Within DFT-HSE06, a H_{i}-O_{i} pair in monoclinic HfO2 (charge 0, spin 1/2, about C1 symmetry, nucleus: O with 3 Hf at 2.03 to 2.11 Å, 2.35 Å from the atom with the most spin) (remark: this charge is never the stable one) is found to have an oxygen-17 hyperfine interaction tensor eigenvalue closest to zero of -12.4 MHz, a ¹⁷O A-tensor eigenvalue of intermediate magnitude of -12.8 MHz, a ¹⁷O HFC principal value Aii (greatest in magnitude) of -51.4 MHz and an A_iso^core(¹⁷O) of 10.7 MHz.
Within DFT-HSE06, C on Si's site next to N on O's site in α-quartz SiO2 (space group P3221) (charge 0, spin 1/2, about C1 symmetry, nucleus: O with 2 Si at 1.62 Å, 2.71 Å from the atom with the most spin) is found to have an oxygen-17 hyperfine interaction tensor eigenvalue closest to zero of -0.78 MHz, a ¹⁷O A-tensor eigenvalue of intermediate magnitude of -1.24 MHz, a ¹⁷O HFC principal value Aii (greatest in magnitude) of -4.05 MHz and an A_iso^core(¹⁷O) of 0.51 MHz.